With r2SCAN meta-GGA, we obtain for TiMn3Sb4 (P63/mmc) a maximum magnetic moment on an individual atom of 3.81 Bohr magnetons, a saturation magnetization of 0.76 T, an unsigned degree of spin polarisation at EF of 23 % and an energy gain of the FM state over the most stable alternative spin configuration of 48 meV per magnetic atom.
Calculations on ordered GaSe₀.₅S₀.₅ (P6₃mc, no. 186) with G0W0 with the Wannier-Mott model (from r2SCAN) (remark: with the Wannier-Mott model standing in for that equation) yield a calculated G0W0+BSE optical gap of 2.50 eV.